Computed values

When monoclinic WLuO$_{4}$ (space group P2/c) is calculated with r2SCANh, the largest atom-resolved magnetic moment is 0.37 Bohr magnetons, the spontaneous magnetization is 0.00 T and the min(E$_{non}$-FM) − E$_{FM}$ is -6 meV per magnetic atom.